Calculated properties

Formula & Space group & Case & Functional & Remark & Result \\
\hline
a-HfO₂/a-In₂O₃ stack & - & O atom (bonded to 3 In at 2.06 to 2.28 Å; 3.4 Å from the defect's centre; 5.4 Å into the amorphous In2O3 from the interface) at Al on In's site with added H (charge +1; 3.5 Å into the amorphous In2O3 from the interface) in a stack & PBEsol ΔSCF on HSE06 geometries & atoms' shifts narrowly missed their lab check; one small model of the interface; includes a wider rearrangement of the stack & O 1s binding energy shift relative to the average inside the defect-free amorphous In₂O₃ -0.14 eV; O 1s binding energy shift due to initial-state effects, relative to the line averaged over the interior of the amorphous In₂O₃ before the defect is introduced -0.12 eV; final-state contribution to the O 1s core-level shift relative to the mean line inside defect-free amorphous In₂O₃ -0.02 eV \\
(11̄02)-oriented α-phase Al₂O₃ (initially adsorbate-free) with 2 Cl substituted per O removed, at 4.1 O removed per nm² & - & removal of one surface atom as AlCl3(g), surface unit cell of 1.22 nm² & RPBE//r²SCAN+rVV10 & not checked against measurements; a rebuilt layer, which a real surface needn't reach; an upper bound & removal energy at the easiest site found, with any ligands taken from the surface 1.50 eV \\
wurtzite GaN & P6₃mc & arsenic substituting for nitrogen complexed with boron substituting for gallium, charge +4, C1 symmetry, local vibrational mode: the 4th highest of 5 found about its light atoms, in a phonon gap & r²SCAN & its lab check passed, but had no case like this; further local modes may be missing & harmonic vibrational frequency shift on substituting ¹⁰B for the defect's ¹¹B 5.5 cm^-1; harmonic ¹⁴N → ¹⁵N isotope shift for an N atom 1.47 Å from the defect B atom -6.7 cm^-1 \\
a shorted capacitor of polar (Pca21) HfO2 (111) between Ru(0001) electrodes & - & 6 cation planes thick, hcp Ru strained to fit the film, abrupt single-domain model, polarization counted from cubic fluorite, with 1/2 O added and 1/2 H added for each outermost cation at its top interface, polarized away from the top interface & TASK on r²SCAN+rVV10 geometries & not checked against measurements & change in the top electron barrier on going from the stoichiometric to the off-stoichiometric interface 0.52 eV \\